DFT results

1. reaction Zr(CH3)(Cp)* → Zr(CH3)* + (Cp)* on Al-terminated D023-ZrAl3(110): optB88-vdW//rev-vdW-DF2 (remark: this method puts whole depositions too far uphill) reaction energy with each species adsorbed separately 1.48 eV
2. a-SiO2 with a free-OH surface coverage of 1.4 groups/nm², etch step (*O)3Si(OH) + HF(g) → (*O)2SiF(OH) + *OH (HF breaking the Si-O back bond, with a neighbouring group of the surface as the proton's relay), Si center with Si-O distances of 1.62, 1.64, 1.64 and 1.66 Å before reaction, 1.64 Å bond cleaved, 1.45 nm² simulation cell: HSE06-D3(BJ)//r²SCAN+rVV10 (remark: not checked against measurements; one patch of a glass that a learned potential made; one site of one small amorphous model; other bonds change too; the surface is metastable, as it has a lower form) relative energy of the product (separated reactants = 0) -0.99 eV
3. GaN(0001), with three Cl for every four top Ga atoms, ligand transfer Cl* + Zn(C2H5)2 → C2H5* + ZnCl(C2H5), which hands C2H5 to a top Ga atom (originally bonded to 3 N and 2 Cl), 1.05 nm² cell: HSE06-D3(BJ)//r²SCAN+rVV10 (remark: not checked against measurements; other bonds change too; the polar slab has an unscreened field) net reaction energy including product desorption, relative to the separated reactants -0.41 eV, desorption energy of the volatile product 0.48 eV
4. the reaction CCHCHC* → CHCHC* + C* on Al-terminated Ni2Al3(10-11): RPBE//rev-vdW-DF2 (remark: not checked against measurements) reaction energy with each species adsorbed separately -0.44 eV
5. otherwise clean Ge(001)-2×1, reaction CH3* → CH2* + H* (decomposition of an adsorbed fragment; the group's H moves to a surface Ge atom that is three or more bonds from its site) at the two atoms of one dimer (Ge-CH3 and Ge-H), 2.56 nm² cell: r²SCAN+rVV10 (remark: not checked against measurements; other bonds change too) energy of reaction 0.92 eV
6. surface reaction Si2H6_ads → SiH3SiH2_ads + H_ads on Mo(321) with 10.8 × 10¹⁴ cm⁻² of preadsorbed F, supercell area of 1.11 nm²: r²SCAN+rVV10//rev-vdW-DF2 (remark: not checked against measurements; an adsorbate has partly split; an adsorbed state may be short-lived; it may split as it lands) reaction energy with each species adsorbed separately 0.09 eV
7. formation of cyclo[CH(Si)CHCHCHCH]* and I* from cyclo[CH(SiI)CHCHCHCH]* on the Ti5Si3(0001) facet with Si/Ti termination: RPBE//rev-vdW-DF2 (remark: not checked against measurements; the program warned about an electronic state) reaction energy with each species adsorbed separately -1.05 eV
8. amorphous hydrogenated silicon carbide (a-SiC:H) containing 42 at.% hydrogen (Si40C44H60 model), reaction Si-C + CH3OH → Si-OCH3 + H-C of one molecule with one Si-C bond, low-product bond of 1.89 Å, the attacked Si in 4-fold C coordination, the leaving C linked to 1 H and 3 Si at 84°, 113° and 116° to the bond: rev-vdW-DF2 on r²SCAN+rVV10 geometries (remark: the same calculation in r2SCAN+rVV10 missed its lab check on reaction energies; the glass is a bond-switching model) ΔE_rxn (vs. free molecule + empty glass, negative = favourable) -1.51 eV
9. formation of N2* and O* from N2O* on the Rh(111) slab with Cp preadsorbed at a surface density of 1.9 nm⁻², supercell area of 1.57 nm²: optB88-vdW//rev-vdW-DF2 (remark: not checked against measurements) reaction energy with each species adsorbed separately -2.40 eV
10. dissociation of adsorbed HCHO into adsorbed CH2 and O on O-precovered Ru(0001) (11.8 O atoms per nm²), supercell area of 1.02 nm²: optB88-vdW//rev-vdW-DF2 (remark: not checked against measurements) reaction energy with each species adsorbed separately 0.11 eV
11. the reaction NiCl* → Ni* + Cl* on Si-terminated NiSi2(111) precovered with 15.6 Ni per nm², 1.15 nm² cell: optB88-vdW//rev-vdW-DF2 (remark: this method puts whole depositions too far uphill) reaction energy with each species adsorbed separately 0.62 eV
12. diamond(111) that is otherwise H-covered, reaction SiH3* → SiH2* + H* (decomposition of an adsorbed fragment; the group's H moves to a surface C atom that is two bonds from its site) at two neighbouring top atoms (C-SiH3 and bare C), cell area 0.88 nm²: rev-vdW-DF2//r²SCAN+rVV10 (remark: not checked against measurements) ΔE_r -0.47 eV